Computed values

Within r²SCAN+rVV10, the reaction HfCl4 → HfCl3* + Cl* at a full inhibitor layer of hexafluoroacetylacetone (enol) (bound by Hhfac + OH* → C5HO2F6* + H2O; 2.5 per nm²), less one molecule per cell, on non-crystalline HfO<sub>2</sub> with 6.7 surface OH groups per square nanometer (1.19 nm² supercell) (remark: not checked against measurements; one patch of a glass that a learned potential made; the reference layer relaxed to a lower form) is found to have a transition-state energy (relative to the separated reactants) of -1.22 eV, an activation barrier (from the adsorbed state) of 0.40 eV, a shift of the transition-state energy by the inhibitor (inhibited less uninhibited surface, each at its best site) of 1.06 eV and a reaction energy (from the separated reactants to the adsorbed products) of -2.03 eV.
Tetrakis(dimethylamido)hafnium adsorbed on a full inhibitor layer of butylsilane (bound by SiH3(nBu) → SiC4H10* + H2; 6.3 per nm²), less one molecule per cell, on clean Ru(0001) (1.57 nm² supercell) was studied in rev-vdW-DF2//r²SCAN+rVV10 (remark: not checked against measurements; the reference layer relaxed to a lower form), where its molecular adsorption energy (negative if bound) equals -0.55 eV.
Within transition-state theory on r²SCAN+rVV10, the reaction [C7H5O2]* + Ru(EtCp)2 → EtCp* + [C7H5O2]Ru(EtCp) (Ru(EtCp)2 = bis(ethylcyclopentadienyl)ruthenium) at a full inhibitor layer of benzoic acid (bound by PhCOOH + OH* → C7H5O2* + H2O; 3.4 per nm²) on amorphous SiO2 with 4.1 OH per nm² (1.45 nm² cell, gas at 10 Pa) (remark: not checked against measurements; from a constrained structure, not a true saddle; one patch of a glass that a learned potential made; the final products' energy is unknown; the slab has a lower form; with estimated vibrations) is found to have a log10 of the net rate per site in s⁻¹, ignoring competing reactions (150 °C) of -59.4, a log10 of the net rate per site in s⁻¹, ignoring competing reactions (250 °C) of -48.7 and a log10 of the net rate per site in s⁻¹, ignoring competing reactions (350 °C) of -41.4.
Within optB88-vdW//r²SCAN+rVV10, the reaction [C4H9S]* + Co(CO)3(NO) → [C4H9S]Co(CO)2(NO)* + CO at a full inhibitor layer of butanethiol (bound by BuSH → C4H9S* + ½ H2; 6.1 per nm²), less one molecule per cell, on clean Cu(111) (1.48 nm² supercell) (remark: not checked against measurements; the top may be a constrained point on the way into the layer) is found to have a transition-state energy (relative to the separated reactants) of 0.94 eV and an activation barrier (from the adsorbed state) of 1.59 eV.
Within transition-state theory on rev-vdW-DF2//r²SCAN+rVV10, the reaction [C2H5S2]* + Ru(tmm)(CO)3 → [C2H5S2]Ru(tmm)(CO)2* + CO (Ru(tmm)(CO)3 = tricarbonyl(trimethylenemethane)ruthenium) at a full inhibitor layer of 1,2-ethanedithiol (bound by ethanedithiol → C2H5S2* + ½ H2; 3.4 per nm²) on bare TiN(100) (1.78 nm² cell, gas at 10 Pa) (remark: not checked against measurements; an unconfirmed saddle; its electronic state is in doubt; the reference layer relaxed to a lower form; with estimated vibrations) is found to have a Arrhenius activation energy of the reaction from the adsorbed state (250 °C) of 1.53 eV, a log10 of the rate constant of the reaction from the adsorbed state in s⁻¹ (250 °C) of -3.4, a log10 of the reverse rate constant in s⁻¹ (250 °C) of 6.5 and a log10 of the reaction probability per collision (250 °C) of -18.4.
The reaction MoO2Cl2 → MoOCl2(H)* + O* (in which the surface's Si-Ge bond parts, with what it took from the surface in brackets, with further changes of bonds) on Si<sub>0.5</sub>Ge<sub>0.5</sub>(100) with OH on each dimer's Si and H on its Ge, on alternate sides of the row (1.22 nm² supercell) was studied in HSE06-D3(BJ)//r²SCAN+rVV10 with a ωB97M-V cluster correction (remark: r2SCAN+rVV10 missed its lab check on barriers; one random arrangement of the alloy), where its transition-state energy (relative to the separated reactants) equals 0.32 eV.
MoO2Cl2 adsorbed on a full inhibitor layer of butylphosphonic acid (bound by BuPO3H2 → PC4H10O3* + H*; 2.8 per nm²) on wurtzite-type CoO(0001) surface with a bridging OH coverage of 5.7 nm⁻² (model of the native oxide of Co) (1.40 nm² supercell) was studied in r²SCAN+rVV10, where its shortest distance from the molecule's O to an inhibitor's H equals 1.71 Å, its shortest distance from the molecule's Mo to an inhibitor's O equals 2.11 Å, its height of the precursor's Mo above the undisturbed layer's top heavy atom equals -2.2 Å and its net Bader charge of the adsorbed molecule equals -0.17 e.
Within transition-state theory on rev-vdW-DF2//r²SCAN+rVV10, the reaction HfCl4 → HfCl3* + Cl* at a full inhibitor layer of butanethiol (bound by BuSH + OH* → C4H9S* + H2O; 5.5 per nm²) on ZnO(0001) (wurtzite, hydroxylated, bridging OH 5.6/nm²) (A = 1.44 nm², P = 10 Pa) (remark: not checked against measurements; a higher saddle may lie on the way; an unconfirmed saddle; in the adsorbed product the ligand only bridges to the surface; other bonds change too; the polar slab has an unscreened field; the product can fall back, so it assumes a further step that takes 1 s; with estimated vibrations) is found to have a log10 of the net rate per site in s⁻¹, ignoring competing reactions (150 °C) of -38.0, a log10 of the net rate per site in s⁻¹, ignoring competing reactions (250 °C) of -33.3 and a log10 of the net rate per site in s⁻¹, ignoring competing reactions (350 °C) of -30.1.
Within transition-state theory on rev-vdW-DF2//r²SCAN+rVV10, (cyclopentadienyl)tris(dimethylamido)hafnium adsorbed on a full inhibitor layer of butanethiol (bound by BuSH → C4H9S* + ½ H2; 6.1 per nm²), less one molecule per cell, on clean W(110) (A = 1.48 nm², P = 10 Pa) (remark: not checked against measurements; the reference layer relaxed to a lower form; with estimated vibrations) is found to have a log10 of the equilibrium fractional coverage by the intact molecule, ignoring reactions (250 °C) of -10.8.
Within transition-state theory on r²SCAN+rVV10, the reaction N-H* + RuO4 → N-RuO3(OH)* on (0001)-oriented β-Si<sub>3</sub>N<sub>4</sub> surface functionalized with chlorine at 6.0 atoms/nm² and NH at 6.0 groups/nm² (A = 1.50 nm², P = 10 Pa) (remark: this method missed its lab check on sticking probabilities; the product can fall back, so it assumes a further step that takes 1 s; with estimated vibrations) is found to have a log10 of the net rate per site in s⁻¹, ignoring competing reactions (150 °C) of -44.2, a log10 of the net rate per site in s⁻¹, ignoring competing reactions (250 °C) of -38.1, a log10 of the net rate per site in s⁻¹, ignoring competing reactions (350 °C) of -33.9 and a log10 of the net rate per site in s⁻¹, ignoring competing reactions (450 °C) of -30.8.
MoCl5 adsorbed on a full inhibitor layer of aniline (bound by aniline → aniline*; 0.9 per nm²) on a-Al<sub>2</sub>O<sub>3</sub> (F coverage: 7.2 nm⁻²) (1.11 nm² supercell) was studied in r²SCAN+rVV10 (remark: one patch of a glass that a learned potential made; the slab has a lower form), where its shortest distance from the molecule's Cl to an inhibitor's H equals 2.47 Å, its shortest distance from the molecule's Mo to the surface's F equals 2.20 Å, its height of the precursor's Mo above the undisturbed layer's top heavy atom equals 0.5 Å and its net Bader charge of the adsorbed molecule equals -0.04 e.
The reaction O-H* + Zr(NMe2)4 → O-Zr(NMe2)3* + HNMe2 (Zr(NMe2)4 = tetrakis(dimethylamido)zirconium) at a full inhibitor layer of acetylacetone (enol) (bound by Hacac + OH* → C5H7O2* + H2O; 3.0 per nm²) on hydroxylated m-ZrO<sub>2</sub>(-111) with 4.5 bridging OH/nm² (1.33 nm² supercell) was studied in rev-vdW-DF2//r²SCAN+rVV10 (remark: not checked against measurements; the inhibitors move aside, over an unknown barrier), where its transition-state energy (relative to the separated reactants) equals 2.25 eV, its activation barrier (from the adsorbed state) equals 2.80 eV, its shift of the transition-state energy by the inhibitor (inhibited less uninhibited surface, each at its best site) equals 4.25 eV, its reaction energy (from the separated reactants to the adsorbed products) equals 2.24 eV and its reaction energy (from the separated reactants to the separated products) equals 1.18 eV.